Calculated properties

| formula | symmetry | method | states at Fermi level with spin-orbit coupling [per eV per atom] |
|---|---|---|---|
| Rb4Np3HfS8 | R-3m | r2SCAN+rVV10 | 0.24 |
| Ta2NiTe5 | Cmcm | r2SCAN+rVV10 | 0.22 |